{"formula": "gaseous Ru(dmae)", "case": "name: (2-dimethylaminoethoxo)ruthenium", "xc": "PBE0-D3(BJ)//ωB97X-D3(BJ)", "remark": "not checked against measurements; not a one-electron transition, so may not be a spectrum's first strong band", "first VDE of the corresponding monoanion [eV]": 0.62}
{"formula": "gaseous CoBr(CO)3", "case": "name: bromotricarbonylcobalt", "xc": "ωB97M-V//ωB97X-D3(BJ)", "remark": "not checked against measurements", "first VDE of the corresponding monoanion [eV]": 2.40}
{"formula": "gaseous HfH(NMe2)", "case": "name: (dimethylamido)hydridohafnium", "xc": "ωB97M-V//ωB97X-D3(BJ)", "remark": "not checked against measurements", "first VDE of the corresponding monoanion [eV]": 0.24}
{"formula": "gaseous Sn(allyl)Cl3", "case": "name: (allyl)trichlorotin", "xc": "PBE0-D3(BJ)//ωB97X-D3(BJ)", "remark": "not checked against measurements; not a one-electron transition, so may not be a spectrum's first strong band", "vertical detachment energy of the anion (weakly bound fragments) [eV]": 4.29}
{"formula": "gaseous TaEtCl", "case": "name: chloro(ethyl)tantalum", "xc": "CCSD(T)//ωB97X-D3(BJ)", "remark": "not checked against measurements; a ground state's spin is unsure", "first VDE of the corresponding monoanion [eV]": 1.34}
{"formula": "gaseous GaH3(SMe2)", "case": "name: (dimethyl sulfide)trihydridogallium", "xc": "CCSD(T)//ωB97X-D3(BJ)", "remark": "not checked against measurements; the ion is at best metastable", "vertical detachment energy of the anion (weakly bound fragments) [eV]": 1.14}
{"formula": "gaseous CCl2I2", "case": "name: dichlorodiiodomethane", "xc": "CCSD(T)//ωB97X-D3(BJ)", "remark": "not checked against measurements; spin-contaminated", "first VDE of the corresponding monoanion [eV]": 2.62}
{"formula": "gaseous Co(NO)", "case": "name: nitrosylcobalt", "xc": "PBE0-D3(BJ)//ωB97X-D3(BJ)", "remark": "not checked against measurements; not a one-electron transition, so may not be a spectrum's first strong band", "first VDE of the corresponding monoanion [eV]": 1.45}
{"formula": "gaseous ReI5", "case": "name: rhenium pentaiodide", "xc": "ωB97M-V//ωB97X-D3(BJ)", "remark": "not checked against measurements; far from the other functionals; includes a large, rough spin-orbit shift; probably a little low, as the bonds to iodine come out too short", "first VDE of the corresponding monoanion [eV]": 4.33}
{"formula": "gaseous Rh(NMe2)3", "case": "name: tris(dimethylamido)rhodium", "xc": "ωB97M-V//ωB97X-D3(BJ)", "remark": "not checked against measurements; spin-contaminated", "first VDE of the corresponding monoanion [eV]": 1.69}
{"formula": "gaseous CrI3", "case": "name: chromium triiodide", "xc": "B2GP-PLYP-D3(BJ)//ωB97X-D3(BJ)", "remark": "not checked against measurements; probably a little low, as the bonds to iodine come out too short", "first VDE of the corresponding monoanion [eV]": 4.03}
{"formula": "gaseous CoOI2", "case": "name: diiodooxocobalt", "xc": "PBE0-D3(BJ)//ωB97X-D3(BJ)", "remark": "not checked against measurements; not a one-electron transition, so may not be a spectrum's first strong band; probably a little low, as the bonds to iodine come out too short", "first VDE of the corresponding monoanion [eV]": 4.50}
{"formula": "gaseous GeMe3Br", "case": "name: bromotrimethylgermane", "xc": "r²SCAN-D4//ωB97X-D3(BJ)", "remark": "not checked against measurements; the ion is at best metastable", "vertical detachment energy of the anion (weakly bound fragments) [eV]": 3.22}
{"formula": "gaseous RhI4", "case": "name: rhodium tetraiodide", "xc": "r²SCAN-D4//ωB97X-D3(BJ)", "remark": "not checked against measurements; a ground state's spin is unsure; probably a little low, as the bonds to iodine come out too short", "first VDE of the corresponding monoanion [eV]": 3.74}
{"formula": "gaseous AuF2", "case": "name: gold difluoride", "xc": "r²SCAN-D4//ωB97X-D3(BJ)", "remark": "not checked against measurements; an electronic state is unsure", "first VDE of the corresponding monoanion [eV]": 4.15}
{"formula": "gaseous Ru(acac)(CO)", "case": "name: (acetylacetonato)(carbonyl)ruthenium", "xc": "PBE0-D3(BJ)//ωB97X-D3(BJ)", "remark": "not checked against measurements; a ground state's spin is unsure; not a one-electron transition, so may not be a spectrum's first strong band", "first VDE of the corresponding monoanion [eV]": 1.77}
{"formula": "gaseous CF3COF", "case": "name: trifluoroacetyl fluoride", "xc": "r²SCAN-D4//ωB97X-D3(BJ)", "remark": "not checked against measurements", "first VDE of the corresponding monoanion [eV]": 1.90}
{"formula": "gaseous BrNO", "case": "name: nitrosyl bromide", "xc": "PBE0-D3(BJ)//ωB97X-D3(BJ)", "remark": "not checked against measurements; not a one-electron transition, so may not be a spectrum's first strong band", "vertical detachment energy of the anion (weakly bound fragments) [eV]": 3.14}
{"formula": "gaseous FeBr", "case": "name: iron monobromide", "xc": "r²SCAN-D4//ωB97X-D3(BJ)", "remark": "not checked against measurements", "first VDE of the corresponding monoanion [eV]": 1.80}
{"formula": "gaseous AlF3(NHMe2)", "case": "name: (dimethylamine)trifluoroaluminium", "xc": "CCSD(T)//ωB97X-D3(BJ)", "remark": "not checked against measurements; the ion is at best metastable", "vertical detachment energy of the anion (weakly bound fragments) [eV]": 2.46}
{"formula": "gaseous Mo(NtBu)Me2", "case": "name: (tert-butylimido)dimethylmolybdenum", "xc": "B2GP-PLYP-D3(BJ)//ωB97X-D3(BJ)", "remark": "not checked against measurements; a ground state's spin is unsure; spin-contaminated", "first VDE of the corresponding monoanion [eV]": 0.84}
{"formula": "gaseous Ni(dmap)", "case": "name: (1-dimethylamino-2-propoxo)nickel", "xc": "B2GP-PLYP-D3(BJ)//ωB97X-D3(BJ)", "remark": "not checked against measurements; a ground state's spin is unsure; an electronic state is unsure; spin-contaminated", "first VDE of the corresponding monoanion [eV]": 0.64}
{"formula": "gaseous CuCl(PMe3)", "case": "name: chloro(trimethylphosphine)copper", "xc": "ωB97M-V//ωB97X-D3(BJ)", "remark": "not checked against measurements; the ion is at best metastable", "first VDE of the corresponding monoanion [eV]": 0.26}
{"formula": "gaseous MoBr(CO)2", "case": "name: bromodicarbonylmolybdenum", "xc": "r²SCAN-D4//ωB97X-D3(BJ)", "remark": "not checked against measurements", "first VDE of the corresponding monoanion [eV]": 2.90}